Calculations on hcp Zn [P63/mmc] (+1.2% biaxial strain in the (0001) plane) with PBE (remark: doubtful: the average over energy may be far from the value at the Fermi level itself, and can even change the other way) yield a density of electronic states g(E) within roughly 0.2 eV on either side of the Fermi level of 0.186 states/eV per atom.

With PBEsol, we obtain for TiTaAl2 intermetallic [P4/mmm] an E_form of -0.32 eV atom⁻¹.

Calculations on zinc-blende ZnS with PBEsol on HSE06 bands+SOC yield an isotropic average of the electron mobility at T = 300 K of 459.4 cm2/V·s, a mean mobility of electrons parallel to the strained plane at T = 300 K of 459.4 cm2/V·s, an electron mobility perpendicular to the strained plane at 300 K of 459.4 cm2/V·s, an orientation-averaged mobility of holes at 300 K of 47.65 cm2/V·s, an average hole mobility in the strained plane at 300 K of 47.65 cm2/V·s and a hole mobility perpendicular to the strained plane at 300 K of 47.65 cm2/V·s. As measured, it has an electron mobility of 0.014 m²/(V s) (zincblende, 293 K) and a hole mobility of 0.001 m²/(V s) (cubic, 298 K).

With r2SCAN, we obtain for HfC2 (hafnium carbide) [P6/mmm] (at the lattice parameters of HfB2) a theoretical band gap of 0.00 eV.